Task: estimate the PBEsol result for orthorhombic MgCdZn2Ge2O8 [Imm2].
Answer: CdZnGeO4–MgZnGeO4 mixing energy (Imma endmembers as reference) 9.857 meV/atom